FrRb2Ag3As2 (R-3m) by r2SCAN+rVV10 => electron effective mass 0.31 m_e
EuSnI4 (P2/m) by r2SCAN+rVV10 => electron effective mass 0.59 m_e
manganese bismuth selenide (Bi2MnSe4) (C2/m) by HSE06 => electron effective mass 0.29 m_e
ordered RbI0.8Br0.2 (Immm) by r2SCAN+rVV10 => electron effective mass 0.36 m_e
Rb2La2NpS6 (C2/m) by r2SCAN+rVV10 => electron effective mass 5.10 m_e
PbGa2O4 (Ama2) by r2SCAN => electron effective mass 1.20 m_e
Gd3YO6 (Cmc21) by r2SCAN => electron effective mass 4.00 m_e
PtBr2 (R-3m) by r2SCAN+rVV10 => electron effective mass 1.90 m_e
diamminemagnesium chloride (Mg(NH3)2Cl2) (Imma) by r2SCAN+rVV10 => electron effective mass 0.42 m_e
Fr2NaSb (P63/mmc) by r2SCAN+rVV10 => electron effective mass 0.14 m_e
Ba2Ge2Se5 (Pnma) by r2SCAN+rVV10 => electron effective mass 0.67 m_e
CuCrP2S6 (P21/c) by r2SCAN+rVV10 => electron effective mass 7.90 m_e
Rb2PbPuS4 (P2/m) by r2SCAN+rVV10 => electron effective mass 8.80 m_e
Ti2IBrCl2 (Pmn21) by r2SCAN+U+rVV10 => electron effective mass 8.00 m_e
Ca8AuP5 (I-4) by r2SCAN => electron effective mass 2.30 m_e
CaSb2F12 (P-1) by r2SCAN+rVV10 => electron effective mass 0.88 m_e
Cs2CaZn2O4 (C2/m) by r2SCAN => electron effective mass 0.39 m_e
RhTaO4 (I41md) by r2SCAN => electron effective mass 2.30 m_e
(H3O)2SnCl6·8H2O (P21/c) by r2SCAN+rVV10 => electron effective mass 5.70 m_e
Tl2PuSbSe4 (P2/m) by r2SCAN+rVV10 => electron effective mass 0.27 m_e
silicon(IV) oxide (SiO2) (P-1) by r2SCAN => electron effective mass 0.67 m_e [lab value: SiO2 (amorphous): electron mass = 0.5 m_e (film, tunnelling effective mass, thermally grown thin oxide, Fowler-Nordheim tunnelling)]
KTlNbCl6 (P-31c) by r2SCAN+rVV10 => electron effective mass 6.30 m_e
PdPuCl6 (C2/m) by r2SCAN+rVV10 => electron effective mass 21.00 m_e
BiSbO3 (Pnnm) by r2SCAN+rVV10 => electron effective mass 0.68 m_e